First-principles data

formula, space group, system, functional, remark, result
gallium(III) phosphide, -, "complex formed by a nitrogen-for-phosphorus substitution and a vacant gallium site, -2 charge state, S = 1/2, symmetry close to C1", PBEsol on HSE06 geometries, -, total gallium spin population 0.14 electrons; total nitrogen spin population 0.00 electrons; total phosphorus spin population 0.86 electrons
titanium disilicide, Cmcm, "tungsten-for-silicon substitution, most favorable crystallographically distinct site", DFT (r2SCAN), -, QTAIM atomic charge q(W) -0.23 e; local magnetic moment on W 0 μB; relaxation volume 6.9 Å³; minimum W-Si distance 2.56 Å; minimum W-Ti distance 2.64 Å
"Ge(111):H with one H on every top-layer Ge atom, after uptake of 4.8 HCl per nm²", -, surface area of 1.25 nm² per cell, r²SCAN+rVV10, "a rebuilt layer, which a real surface needn't reach; from a provisional projection", mean ICOHP for Cl-Ge pairs where the added Cl binds to 1 Ge -5.96 eV; ICOBI-derived mean bond order of Cl–Ge bonds formed by added Cl having 1 Ge in the first coordination shell 0.84
Q³ α-cristobalite SiO2(101) surface (4.9 SiOH nm⁻²), -, "band of the bend of OH bonded to Si (mixed with the motion of the slab's own bonds; the lower in wavenumber of 2 such; one mode per cell) at the reacting site after the step Mo(CO)6 → Mo(CO)5* + CO, in-plane cell area of 1.6 nm²", rev-vdW-DF2, "not checked against measurements; the product may have lower forms; less sure, as it couples to atoms that were held", per-cell infrared absorption intensity for light polarized normal to the surface 35 km/mol
amorphous gallium zinc oxide with an atomic Ga:Zn ratio of 2:1, -, "O atom (neighbours Ga at 1.81 Å (which has 4 O), Zn at 1.94 Å (4 O), Zn at 1.96 Å (3 O); 2.27 Å from the defect) at an O vacancy (charge +1; the missing O was bonded to 2 Ga and 2 Zn; nearest metals Zn at 1.8 Å, Zn at 1.8 Å, Ga at 2.1 Å, Ga at 2.4 Å and Ga at 3.5 Å)", LAK on r²SCAN geometries, not checked against measurements; a learned potential made the glass; this form is never the stable one in HSE06, ¹⁷O isotropic hyperfine coupling constant -81.0 MHz; ¹⁷O hyperfine principal value (smallest in magnitude) -71.0 MHz; intermediate-magnitude principal component of the oxygen-17 hyperfine interaction -72.0 MHz; oxygen-17 principal hyperfine parameter A of largest magnitude -99.0 MHz
ScF3(100) surface at a six-coordinate site, -, "reaction Sc* + 3 F* + HI(g) → Sc vacancy + ScF2I(g) + HF(g) at a top Sc atom (originally bonded to 6 F), surface area of 1.62 nm² per cell", ωB97M-V//r²SCAN+rVV10, r2SCAN+rVV10 missed its lab check on which materials etch; includes a rearrangement of the surface; the vacancy's form may be peculiar to r2SCAN+rVV10, overall reaction energy per atom removed 4.77 eV
"low-density a-InGaZnO4 containing one V_O, ρ = 4.75 g cm⁻³", -, "31 sampled electron trap sites, EF at the CBM", HISS, a learned potential made the glass; not checked against measurements, site fraction with stable q = 0 90 %; site fraction with stable q = +2 10 %
HfO2, Pca21, "N on O's site, charge +3, at a 3-fold site of O, C1 symmetry, local vibrational mode: the highest of 2, mainly a stretch of O-N", RPBE at r²SCAN's lattice, "its lab check passed, but had no case like this", harmonic vibrational wavenumber 908 cm^-1